Simulation summary

vdW-DF3-opt1 predicts that Cd1 Pb2 Sn1 Te4 (R3m, no. 160) has a calculated ε(lowest unoccupied) − ε(highest occupied) of 0.188 eV.

SG4 gives Ge3 In2 N8 Zn3 (Pm, no. 6) a calculated ε(lowest unoccupied) − ε(highest occupied) of 0.071 eV.

HSE06 gives a neutral Y self-interstitial in Co1 In3 Y8 (P63mc, no. 186) (24-site supercell) a calculated ε(lowest unoccupied) − ε(highest occupied) of 0.000 eV.

HSE06 gives a neutral U vacancy defect in Cs2UO4 (cesium monouranate) (Cmmm, no. 65) (28-site supercell) a calculated ε(lowest unoccupied) − ε(highest occupied) of 0.701 eV, a cell spin magnetic moment of 6 μ_B and a largest atomic spin magnetic moment of 0.746 μ_B.

vdW-DF3-opt1 gives ordered Sn0.4375Ge0.5625 (P3m1, no. 156) a calculated ε(lowest unoccupied) − ε(highest occupied) of 0.000 eV.

rVV10 predicts that Bi substituting for Se (site 2 of 3) in HfPt2S3Se3 (P3m1) (1 in 12) has a calculated ε(lowest unoccupied) − ε(highest occupied) of 0.000 eV.

r2SCAN predicts that a Pb atom occupying an In lattice site in WZ indium(III) arsenide (substitution level 1/24) has a calculated ε(lowest unoccupied) − ε(highest occupied) of 0.000 eV.

r2SCAN gives a neutral Si self-interstitial in BaSi2 (barium disilicide) (P4332, no. 212) (24-site supercell) a calculated ε(lowest unoccupied) − ε(highest occupied) of 0.127 eV.

r2SCAN predicts that a neutral Ga-on-Sb antisite (site 2 of 3) in Ga7P2As2Sb3 (Cm) (28-atom cell) has a calculated ε(lowest unoccupied) − ε(highest occupied) of 0.000 eV.

sX-LDA predicts that a Se atom occupying a Br lattice site in a sheet of ScBr3 (scandium tribromide) (x_Se = 4.17%) has a calculated ε(lowest unoccupied) − ε(highest occupied) of 1.702 eV, a cell spin magnetic moment of 1 μ_B and a largest atomic spin magnetic moment of 0.584 μ_B.

HSE06 predicts that a neutral Sb antisite on the Sc site (13-fold site) in Co1 Sb1 Sc4 (C2/c, no. 15) (24-site supercell) has a calculated ε(lowest unoccupied) − ε(highest occupied) of 0.042 eV.

HSE06 gives a neutral As vacancy defect (site 1 of 5) in Al2 As5 Ga4 Sb1 (P1, no. 1) (24-site supercell) a calculated ε(lowest unoccupied) − ε(highest occupied) of 0.000 eV.